C14H14N4O4 in No. 2, external pressure of 2 GPa; PET-MAD-S 1.6+D3(BJ) (machine-learned potential) (remark: without LO-TO splitting); top optical phonon 3240 cm-1
IBrCl2 in P-1; HSE06+D3(BJ) (remark: without LO-TO splitting); top optical phonon 326 cm-1
Fe2Al3 intermetallic in No. 139; DFT-PBEsol (remark: without LO-TO splitting); top optical phonon 402 cm-1
CaMgCoGa2 intermetallic in No. 123; PET-OMat-S (machine-learned potential) (remark: without LO-TO splitting); top optical phonon 405 cm-1
thallium mercury fluoride (TlHgF3) in No. 221; SevenNet-l3i5 (machine-learned potential) (remark: without LO-TO splitting); top optical phonon 349 cm-1
Lu4Co2NiZn intermetallic in No. 166; DFT-PBEsol (remark: without LO-TO splitting); top optical phonon 171 cm-1
hafnium aluminum nitride (Hf2AlN) in No. 160; PET-OMAD-S (machine-learned potential) (remark: without LO-TO splitting); top optical phonon 520 cm-1
XeC2O4F2 in No. 12; r2SCAN+D3(BJ) (remark: without LO-TO splitting); top optical phonon 2382 cm-1